- Co4Fe2SiAs (P4/mmm): DFT-r2SCAN average volume per atom 11.5 Å³/atom
- Mn3FeSi6 (P2): DFT-r2SCAN magnetization M 0.02 Bohr magnetons per atom